MACE-MPA-0 (machine-learned potential) gives MoMnCo₆ intermetallic (P6̄m2) a formation energy of 0.02 eV/atom.